{"formula": "indium gallium oxide (amorphous, 3 In per 1 Ga)", "case": "O atom (bonded to 4 In; 3.95 Å from the defect) at an O vacancy holding two H (charge +2; as one H on metal and a hydroxyl; the missing O was bonded to 2 In and 2 Ga; nearest metals Ga at 1.8 Å, In at 2.4 Å, Ga at 2.4 Å, In at 2.4 Å and Ga at 3.4 Å)", "xc": "r2SCAN", "remark": "not checked against measurements; a learned potential made the glass; without the cell's charged background, about 0.2 eV higher per unit of positive charge; with the core hole its sign may differ", "initial-state oxygen 1s core-electron binding energy minus its mean value in the film without defects [eV]": -0.30, "initial-state ΔBE(O 1s) vs. the same atom without the defect [eV]": -0.20}
{"formula": "amorphous In-Ga-Zn oxide (In:Ga:Zn = 4:1:1)", "case": "O atom (bonded to 2 In and 1 Zn; 2.53 Å from the defect) at an O vacancy holding two H (charge +2; as one H on metal and a hydroxyl; the missing O was bonded to 3 In; nearest metals In at 2.1 Å, In at 2.1 Å, In at 2.2 Å, In at 3.0 Å and In at 3.5 Å)", "xc": "r2SCAN", "remark": "not checked against measurements; a learned potential made the glass; the structure isn't a minimum in HSE06; without the cell's charged background, about 0.2 eV higher per unit of positive charge; with the core hole its sign may differ", "initial-state oxygen 1s core-electron binding energy minus its mean value in the film without defects [eV]": 0.49, "initial-state ΔBE(O 1s) vs. the same atom without the defect [eV]": 0.50}
{"formula": "amorphous In-Ga-Zn-O (In:Ga:Zn = 5:1:6)", "case": "O vacancy holding one H (charge +1)", "xc": "r2SCAN", "remark": "not checked against measurements; a learned potential made the glass; without the cell's charged background, about 0.2 eV higher per unit of positive charge; with the core hole its sign may differ; some sites include a lasting rearrangement of the glass", "initial-state O 1s binding energy shift (averaged over O atoms within 4 Å of the defect, relative to the same atoms in the defect-free structure, mean of 21 sites) [eV]": 0.09, "ΔBE(O 1s) (initial state, with defect minus without for the same atoms, mean over O at r ≤ 4 Å from the defect, min over 21 sites) [eV]": -0.04, "initial-state O 1s BE shift (avg. over O within 4 Å of the defect vs. same atoms without it, max. of 21 sites) [eV]": 0.20}
{"formula": "indium zinc oxide (amorphous, 1 In per 5 Zn)", "case": "O atom (bonded to 4 Zn; 3.44 Å from the defect) at an O vacancy (charge 0; the missing O was bonded to 1 In and 3 Zn; nearest metals In at 2.1 Å, Zn at 2.2 Å, Zn at 2.5 Å, Zn at 2.7 Å and Zn at 3.1 Å)", "xc": "r2SCAN", "remark": "not checked against measurements; a learned potential made the glass; it may ionize in a larger cell; with the core hole its sign may differ", "initial-state oxygen 1s core-electron binding energy minus its mean value in the film without defects [eV]": -0.06, "initial-state ΔBE(O 1s) vs. the same atom without the defect [eV]": 0.07}
{"formula": "gallium zinc oxide (amorphous, 2 Ga per 1 Zn)", "case": "O atom (bonded to 1 Ga and 3 Zn; 3.46 Å from the defect) at an O vacancy with one H 2.5 Å away (charge -1; as H on metal; the missing O was bonded to 2 Ga and 2 Zn; the metals nearest to the vacant site are Zn at 1.6 Å, Ga at 2.1 Å, Ga at 2.2 Å, Zn at 2.4 Å and Ga at 3.6 Å)", "xc": "r2SCAN", "remark": "not checked against measurements; a learned potential made the glass; metals trap two of the electrons; without the cell's charged background, about 0.2 eV higher per unit of positive charge; with the core hole its sign may differ", "initial-state oxygen 1s core-electron binding energy minus its mean value in the film without defects [eV]": -0.33, "initial-state ΔBE(O 1s) vs. the same atom without the defect [eV]": -0.45}
{"formula": "indium gallium oxide (amorphous, 1 In per 2 Ga)", "case": "O atom (bonded to 2 In and 1 Ga; 3.76 Å from the defect) at an O vacancy (charge 0; the missing O was bonded to 2 In and 2 Ga; nearest metals Ga at 1.5 Å, In at 1.8 Å, In at 2.2 Å, Ga at 2.5 Å and Ga at 3.7 Å)", "xc": "r2SCAN", "remark": "not checked against measurements; a learned potential made the glass; with the core hole its sign may differ", "initial-state oxygen 1s core-electron binding energy minus its mean value in the film without defects [eV]": -0.41, "initial-state ΔBE(O 1s) vs. the same atom without the defect [eV]": -0.09}
{"formula": "amorphous Ga-Zn oxide (Ga:Zn = 1:2)", "case": "O atom (bonded to 2 Ga and 1 Zn; 3.79 Å from the defect) at interstitial H (charge +1; as a hydroxyl; nearest metals Zn at 2.3 Å, Zn at 2.4 Å, Ga at 2.6 Å, Zn at 2.7 Å and Zn at 3.1 Å)", "xc": "r2SCAN", "remark": "not checked against measurements; a learned potential made the glass; includes a lasting rearrangement of the glass; without the cell's charged background, about 0.2 eV higher per unit of positive charge; with the core hole its sign may differ", "initial-state oxygen 1s core-electron binding energy minus its mean value in the film without defects [eV]": -0.09, "initial-state ΔBE(O 1s) vs. the same atom without the defect [eV]": 0.04}
{"formula": "indium zinc oxide (amorphous, 5 In per 1 Zn)", "case": "O atom (neighbours In at 2.10 Å (which has 5 O), In at 2.11 Å (5 O), In at 2.14 Å (5 O); 1.68 Å from the defect) at an O vacancy (charge +2; the missing O was bonded to 3 In and 1 Zn; nearest metals In at 2.2 Å, In at 2.3 Å, Zn at 2.7 Å, In at 2.7 Å and In at 3.4 Å)", "xc": "r2SCAN", "remark": "not checked against measurements; a learned potential made the glass; without the cell's charged background, about 0.2 eV higher per unit of positive charge; with the core hole its sign may differ", "initial-state oxygen 1s core-electron binding energy minus its mean value in the film without defects [eV]": 0.20, "initial-state ΔBE(O 1s) vs. the same atom without the defect [eV]": 0.54}
{"formula": "indium gallium oxide (amorphous, 1 In per 1 Ga)", "case": "O atom (bonded to 2 In and 2 Ga; 2.84 Å from the defect) at an O vacancy with one H 3.4 Å away (charge -1; as H on metal; the missing O was bonded to 3 In and 1 Ga; the metals nearest to the vacant site are In at 1.5 Å, In at 2.0 Å, Ga at 2.2 Å, In at 3.3 Å and Ga at 3.6 Å)", "xc": "r2SCAN", "remark": "not checked against measurements; a learned potential made the glass; metals trap two of the electrons, and in HSE06 such forms are almost never as stable as charge +1; without the cell's charged background, about 0.2 eV higher per unit of positive charge; with the core hole its sign may differ", "initial-state oxygen 1s core-electron binding energy minus its mean value in the film without defects [eV]": 0.51, "initial-state ΔBE(O 1s) vs. the same atom without the defect [eV]": 0.20}
{"formula": "melt-quenched amorphous InGaZnO4 (quench rate 270 K/ps)", "case": "O atom (bonded to 1 In and 2 Ga; 2.89 Å from the defect) at an O vacancy (charge +2; the missing O was bonded to 1 In and 2 Ga; nearest metals Ga at 2.0 Å, In at 2.1 Å, In at 2.8 Å, Ga at 3.0 Å and Ga at 3.1 Å)", "xc": "r2SCAN", "remark": "not checked against measurements; a learned potential made the glass; without the cell's charged background, about 0.2 eV higher per unit of positive charge; with the core hole its sign may differ", "initial-state oxygen 1s core-electron binding energy minus its mean value in the film without defects [eV]": 0.52, "initial-state ΔBE(O 1s) vs. the same atom without the defect [eV]": 0.34}
{"formula": "amorphous In-Ga-Zn-O (In:Ga:Zn = 1:2:1)", "case": "O atom (bonded to 3 In; 2.99 Å from the defect) at interstitial H (charge +1; as a hydroxyl; nearest metals Ga at 2.4 Å, Ga at 2.5 Å, Zn at 2.9 Å, In at 3.1 Å and Ga at 3.2 Å)", "xc": "r2SCAN", "remark": "not checked against measurements; a learned potential made the glass; without the cell's charged background, about 0.2 eV higher per unit of positive charge; with the core hole its sign may differ", "initial-state oxygen 1s core-electron binding energy minus its mean value in the film without defects [eV]": -0.53, "initial-state ΔBE(O 1s) vs. the same atom without the defect [eV]": 0.05}
{"formula": "amorphous In-Ga-Zn oxide (In:Ga:Zn = 10:1:1)", "case": "O atom (bonded to 3 In and 1 Zn; 3.67 Å from the defect) at an O vacancy (charge +2; the missing O was bonded to 3 In; nearest metals In at 1.8 Å, In at 2.4 Å, In at 2.5 Å, In at 3.2 Å and In at 3.3 Å)", "xc": "r2SCAN", "remark": "not checked against measurements; a learned potential made the glass; without the cell's charged background, about 0.2 eV higher per unit of positive charge; with the core hole its sign may differ", "initial-state oxygen 1s core-electron binding energy minus its mean value in the film without defects [eV]": 0.29, "initial-state ΔBE(O 1s) vs. the same atom without the defect [eV]": -0.21}